- HfZrTi2O8 [Cm], +3.38% shear strain between [010] and [100]: DFT (r2SCAN) nearest-neighbor distance averaged over all atoms 1.910 Å, d_min(Hf–first shell) 1.939 Å, longest Hf–neighbour distance in the first coordination sphere 2.242 Å
- Zn4S3O [P3m1], -2% (0001) biaxial strain: DFT (PBE) (remark: doubtful: it includes the strain energy of another functional's geometry) total energy per atom referenced to zero strain 18.17 meV per atom
- ordered In0.5Ga0.5Se [P-6m2]: HSE06@PBE calculated direct band gap 1.064 eV
- AgFe2BiO4 (silver iron bismuth oxide) [P4/nmm]: PBE+U net magnetic moment μ 0.00 μB per atom